Simulation summary

Formula	Space group	System	Functional	Density of states N(E) averaged over approximately EF ± 0.2 eV [states/eV per atom]
ordered RuNiSi0.5Ge0.5	P3m1, No. 156	(11-20)-oriented surface, 8.2 Å thick film	PBE	0.903
TaW intermetallic	-	slab cut parallel to the (010) plane, parent-cubic {110} orientation, with a thickness of about 9 Å	PW91	0.789